formula	space group	case	method	remark	result	observed
MnAlB	C2/m	(001) biaxial strain, ε = +2.4%	HISS	-	calculated smallest direct gap 1.077 eV; energy relative to the unstrained cell 14.31 meV/atom; mean in-plane stress, positive in tension 9.224 GPa	-
NbRuCoAl	Pmmm	-	HSEsol	-	volume 13.7 Å³/atom	-
UPd₂Si₂	I4/mmm	-	LDA	-	density of states within about 0.4 eV of the Fermi level 1.539 states/eV per atom; largest spin moment on one atom 1.792 μB	ordered moment = 2 μB (ThCr2Si2 type, for U)
YAgO₂	R3̄m	-	LDA	-	volume 15.8 Å³/atom	-
BAl₂Sb₂As	P3m1	-	WC	-	formation energy 0.27 eV/atom	-
HfVSn₃S₁₀	P3m1	-	HLE17	-	net magnetic moment 0.07 μB/atom	-
Ba₄PtSI₂	P2/m	-	PBEsol	-	formation energy -1.53 eV/atom	-
Ti₄GaSn	P6̄m2	-	PBEsol	-	formation energy -0.41 eV/atom	-
Fe2Si	P4/mmm	spins ferromagnetic	r2SCAN	doubtful	volume 10.7 Å³/atom	-
FeNiSe	P3̄m1	-	r2SCAN+rVV10	doubtful	formation energy -0.16 eV/atom	-
BaAg2TiSSe3	Cm	-	PBEsol	-	formation energy -0.94 eV/atom	-
Hg₃ZnS₂Te₂	P3m1	-	SevenNet-0 (machine-learned potential)	without LO-TO splitting	highest zone-center phonon frequency 251 cm-1	-
UNTe	P4/nmm	-	r2SCAN+D3(BJ)	-	density of states within about 0.2 eV of the Fermi level 0.666 states/eV per atom; spin polarisation near the Fermi level 89.84 %; largest spin moment on one atom 1.101 μB	-
RbK₅As₂	P3m1	-	PBEsol	-	volume 37.4 Å³/atom	-
Be₃CdHg₃S₇	R3m	+0.5% strain applied along the [0001] axis	PBEsol	-	volume 20.1 Å³/atom	-
MnNi₅Zn₆	Immm	-	r2SCAN	-	longitudinal speed of sound in a polycrystal 5.217 km/s; transverse speed of sound in a polycrystal 2.656 km/s; elastic Debye temperature 387.4 K	-